Computed values

According to rVV10, a sheet of WSnS2Se2 (Cm) (1 layer) has a cleavage energy of 0.42 J/m².

According to HSE06+D3(BJ), a Bi substitutional on Si (BiSi) in InSiTe₃ (P3̄1m, trigonal) (doped with 25% bismuth) (remark: doubtful: a hybrid seldom loses a moment, so this one has probably kept a false state from its start) has a calculated energy gap between occupied and unoccupied states of 0.000 eV, a net magnetic moment of the simulation cell (spin only) of 0.000 μ_B and a largest local magnetic moment (spin contribution) of 0.000 μ_B.

According to HSE06, the (001) surface plane of Cs₂S (caesium sulfide) (Pnma, orthorhombic) (15.4 Å thick layer) has a calculated Eg (direct) of 2.389 eV.

At the SG4 level, a neutral Ag vacancy in Ag3Zn3In (P63/m) (28-atom cell, from the pure elements) (remark: doubtful: it includes the strain energy of another functional's geometry) shows a formation energy E_f of 0.79 eV.

At the r²SCAN level, the (11-20) surface of MgCu2Se2 (R-3m) (3.9 Å film) shows an ionisation energy of 5.17 eV.

At the HSE06+D3(BJ) level, a neutral Te vacancy defect (VTe) (next to 3 Ta) in ZrTaS₂Te₂ (P3m1, trigonal) (vs. pure elements, 24 atoms/cell) (remark: doubtful: it includes the strain energy of another functional's geometry) shows a formation energy E_f of 1.88 eV.

At the r²SCAN level, a Fe substitutional on Ni (FeNi) (next to 6 Co, 4 Cr and 2 Ni) in Cr₂Co₃Ni₃ (Pmmm, orthorhombic) (sublattice concentration 1/12) (remark: doubtful: the cells may be in different spin or electronic states, so their differences needn't come from the stated change) shows a near-Fermi-level density of states (DOS, window half-width ≈ 0.4 eV) of 1.176 states/eV per atom, an electron spin polarization in an energy window around EF of 25.68 % and a net magnetic moment of the simulation cell (spin only) of 33.22 μ_B.

According to PET-MAD-S 1.6 (machine-learned potential), Ta₂W₂S₃Se₅ (Cm, monoclinic) (remark: doubtful: it includes the strain energy of another functional's geometry) has an enthalpy of formation of -0.88 eV per atom.

According to r2SCAN+SOC, the (101̄0) surface plane of La₂Pd₆Sn (P3̄m1, trigonal) (9.9 Å thick layer) has an E_surf of 1.27 J/m².

According to GGA-PBEsol, KI₂ (C2/m, monoclinic) has a volume per atom of 50.4 Å3/atom.

At the PET-OMat-S (machine-learned potential) level, HfTiNb₂Co₂Si₄ (Cm, monoclinic) shows a polycrystalline transverse sound velocity of 3.548 km/s and an elastic Debye temperature θD of 482.5 K.

According to GGA-PBEsol, the (100) surface plane of AcZn₂VN₄ (I4̄2m, tetragonal) (5.3 Å thick layer) has an E_vac − E_CBM of 4.27 eV.

At the r²SCAN level, a neutral Si vacancy defect (VSi) (site 5 of 5) in ordered RuGe₀.₁₂₅Si₀.₈₇₅ (P4/mmm, tetragonal) (vs. pure elements, 32 atoms/cell) shows a formation energy E_f of 1.06 eV.

At the BEEF-vdW level, the (100) surface of Co3Al2B2 (Cmmm) (7.3 Å film) (remark: doubtful: it includes the strain energy of another functional's geometry) shows an E_surf of 2.77 J/m².

At the HSE12s level, Ge substituting for S (site 1 of 3) in 6H-ZnS (P63mc) (1 in 24) shows a calculated energy gap between occupied and unoccupied states of 0.000 eV.

According to r²SCAN, a neutral S vacancy (next to 3 Al and 1 Ga) in a sheet of GaAlS3 (20-atom cell) (remark: doubtful) has an E_vac − E_CBM of 3.83 eV.

At the r2SCAN+D3(BJ) level, the (010) surface plane of YHOSe (P2₁/m, monoclinic) (11.8 Å thick layer) shows an ionisation energy of 5.11 eV.

At the r²SCAN level, Cs₄LiNi₅S₈ (Cm, monoclinic) (far configuration) shows a largest local magnetic moment (spin contribution) of 0.290 μ_B and a pair interaction energy (negative = attractive) of -0.036 eV.

According to rVV10, a sheet of SnS (Cmc21) (1 layer) has an E_vac − E_CBM of 3.24 eV. As measured, SnS (Pnma) has an electron affinity of 3.65 eV (single crystal, 300 K, XPS and IPES).

According to HSE06, the (112̄0) surface plane of Sc₄Ir₂Si (R3̄m, rhombohedral) (11.3 Å thick layer) has a calculated Eg of 0.00 eV.

At the HSE06 level, a neutral Cs interstitial in Cs2HgF6 (Fm-3m) (36-atom cell) (remark: doubtful: the run may have ended in a false, metastable or unconverged electronic or spin state) shows a near-Fermi-level density of states (DOS, window half-width ≈ 0.4 eV) of 0.483 states/eV per atom.

At the rev-vdW-DF2 level, the (100) surface plane of Pd₄Au₄Ag (I4/mmm, tetragonal) (12.7 Å thick layer) shows a calculated Eg of 0.00 eV.

According to r²SCAN, a neutral Pd-on-Ag antisite defect (PdAg) in PdAg₃ (P6₃/mmc, hexagonal) (24-atom supercell) (remark: doubtful) has a near-Fermi-level density of states (DOS, window half-width ≈ 0.4 eV) of 0.296 states/eV per atom.

According to LDA, a thin (001)-oriented layer of CeTeCl (≈8-Å-thick layer) has a net magnetic moment μ of 0.33 μ_B/atom.